DFT results

crystal  symmetry  case  functional  remark  isotropic ⁵¹V hyperfine coupling constant [MHz]  ⁵¹V anisotropic hyperfine coupling constant b (A∥ = A_iso + 2b) [MHz]
wurtzite AlN  P63mc  vanadium (V, which isn't a vacancy) on Al's site, charge 0, spin 1, about C3v symmetry, nucleus: V with 4 N at 1.96 to 2.01 Å, part of the defect and with the most spin  r2SCAN on HSE06 geometries  transition-metal guests' couplings missed their lab check; the orbital term is left out, and may be large  -52.4  11.8
monoclinic gallium sesquioxide  -  vanadium-for-Ga substitution, charge +1, spin 1/2, on the Ga site with 6 O at a mean 2.00 Å, about Cs symmetry, nucleus: V with 6 O at 1.87 to 2.07 Å, part of the defect and with the most spin  DD-PBE0 on HSE06 geometries  transition-metal guests' couplings missed their lab check; the orbital term is left out, and may be large  -114  -110
β-trisilicon tetranitride  -  vanadium-for-Si substitution, charge -2, spin 3/2, about Cs symmetry, nucleus: V with 4 N at 1.98 to 2.00 Å, part of the defect and with the most spin  r2SCAN on HSE06 geometries  transition-metal guests' couplings missed their lab check; the orbital term is left out, and may be large  -59.9  -15.1